orthorhombic HfO₂ in Pca2₁, Mg substitutional on Hf adjacent to a Ti substitutional on Hf (Mg_Hf–Ti_Hf) | PBE0 (remark: the host may rearrange around Mg_Hf–Ti_Hf(0); the host may rearrange around Mg_Hf(0)) | binding energy (positive if they attract) (Mg_Hf(0) + Ti_Hf(0) → Mg_Hf–Ti_Hf(0)): 0.98 eV
wurtzite GaN, C substitutional on N adjacent to interstitial Ga (C_N–Gaᵢ) | DFT (r2SCAN) | binding energy (positive if they attract) (C_N(-1) + Ga_i(+3) → C_N–Ga_i(+2)): 2.18 eV | binding energy (positive if they attract) (C_N(-1) + Ga_i(+1) → C_N–Ga_i(0)): 1.26 eV
alpha-quartz SiO2 in P3221, Al on Si's site next to interstitial Na | hybrid DFT (HSE06) | binding energy (positive if they attract) (Al_Si(0) + Na_i(+1) → Al_Si–Na_i(+1)): 0.35 eV | binding energy (positive if they attract) (Al_Si(-1) + Na_i(+1) → Al_Si–Na_i(0)): 1.22 eV
beta-Ga₂O₃, Al substitutional on Ga adjacent to a Ga-site vacancy (Al_Ga–V_Ga) | PBE0 (remark: the host may rearrange around Al_Ga–v_Ga(-2); Al_Ga–v_Ga can rearrange into a lower defect; the host may rearrange around v_Ga(-2); v_Ga can rearrange into a lower defect) | binding energy (positive if they attract) (Al_Ga(0) + v_Ga(-2) → Al_Ga–v_Ga(-2)): 0.06 eV
monoclinic HfZrO₄ in Pc, Ga substitutional on Hf adjacent to a Ti substitutional on Hf (Ga_Hf–Ti_Hf), ordered alloy | hybrid DFT (HSE06) | binding energy (positive if they attract) (Fermi level at mid-gap): 0.19 eV | binding energy (positive if they attract) (between neutral defects): 0.29 eV
4H-SiC in P6₃mc, C on the Si site adjacent to a Ga substitutional on Si (C_Si–Ga_Si) | DFT (r2SCAN) | binding energy (positive if they attract) (C_Si(0) + Ga_Si(0) → C_Si–Ga_Si(0)): 0.17 eV | binding energy (positive if they attract) (C_Si(0) + Ga_Si(-1) → C_Si–Ga_Si(-1)): 0.06 eV
α-Al₂O₃, C substitutional on Al adjacent to interstitial H (C_Al–Hᵢ) | hybrid DFT (HSE06) | binding energy (positive if they attract) (C_Al(-1) + H_i(+1) → C_Al–H_i(0)): 4.07 eV
HfSiO4 in I41/amd, P on Si's site next to P on Si's site | PBE0 (remark: some electrons of P_Si–P_Si(-4) may be the host's own; P_Si–P_Si(-4) may not be converged; some electrons of P_Si(-3) may be the host's own) | binding energy (positive if they attract) (P_Si(-3) + P_Si(-1) → P_Si–P_Si(-4)): -0.28 eV
wurtzite ZnO in P63mc, F on O's site next to Ga on Zn's site | DFT (r2SCAN) | binding energy (positive if they attract) (F_O(+1) + Ga_Zn(+1) → F_O–Ga_Zn(+2)): -0.86 eV
ZB GaAs, Cu substitutional on Ga adjacent to a N substitutional on As (Cu_Ga–N_As) | DFT (r2SCAN) | binding energy (positive if they attract) (Cu_Ga(-1) + N_As(0) → Cu_Ga–N_As(-1)): 0.17 eV | binding energy (positive if they attract) (Cu_Ga(-2) + N_As(0) → Cu_Ga–N_As(-2)): 0.20 eV
2H-MoS₂, Ta substitutional on Mo adjacent to a Mo-site vacancy (Ta_Mo–V_Mo) | hybrid DFT (HSE06) | binding energy (positive if they attract) (Fermi level at the valence band's top): 0.45 eV | binding energy (positive if they attract) (Fermi level at mid-gap): -0.22 eV | binding energy (positive if they attract) (between neutral defects): 0.45 eV
monoclinic InGaZnO₄ in P2/m, N substitutional on O adjacent to Zn on the Ga site (N_O–Zn_Ga), ordered alloy | hybrid DFT (HSE06) (remark: the host may rearrange around N_O–Zn_Ga(+4); N_O–Zn_Ga(+4) may not be converged; N_O(+5) may not be converged) | binding energy (positive if they attract) (Fermi level at the valence band's top): 1.46 eV
beta-Si3N4 in P63/m, O on N's site next to a vacancy of N | hybrid DFT (HSE06) | binding energy (positive if they attract) (O_N(+1) + v_N(+1) → O_N–v_N(+2)): -0.31 eV | binding energy (positive if they attract) (O_N(+1) + v_N(-1) → O_N–v_N(0)): 1.54 eV
cubic Y2O3 in Ia-3, N on O's site next to a vacancy of Y | DFT (r2SCAN) (remark: N_O–v_Y(-4) may not be converged) | binding energy (positive if they attract) (N_O(-1) + v_Y(-3) → N_O–v_Y(-4)): -1.51 eV
diamond cubic Si in Fd-3m, Se on Si's site next to interstitial O | DFT (r2SCAN) | binding energy (positive if they attract) (Se_Si(+2) + O_i(0) → Se_Si–O_i(+2)): 0.32 eV | binding energy (positive if they attract) (Se_Si(+1) + O_i(0) → Se_Si–O_i(+1)): 0.26 eV | binding energy (positive if they attract) (Se_Si(0) + O_i(0) → Se_Si–O_i(0)): 0.20 eV
monoclinic ZrO2 in P21/c, C on O's site next to interstitial H | DFT (r2SCAN) (remark: C_O–H_i(+7) may not be converged; C_O(+6) may not be converged) | binding energy (positive if they attract) (C_O(+6) + H_i(+1) → C_O–H_i(+7)): -0.59 eV